First-principles data

AuInSn intermetallic (P4/nmm, no. 129) by LDA -> electronic density of states near the Fermi level (within about 0.2 eV) 0.387 states/eV per atom
zirconium manganese oxide (ZrMn2O6) (P-31m, no. 162), lattice fixed to that of TiMn2O6 by mTASK -> maximum spin magnetic moment on a single atom 3.029 Bohr magnetons
ordered In0.5Ga0.5S0.25Te0.75 (P3m1, no. 156), +3% (0001) biaxial strain by PET-OMAD-S+D3(BJ) (machine-learned potential) -> total energy per atom referenced to zero strain 12.12 meV/atom, mean in-plane stress σ_∥ (positive = tensile) 2.153 GPa
InSbS4 (P2/m) by r2SCAN0 -> calculated direct gap E_g,dir 2.466 eV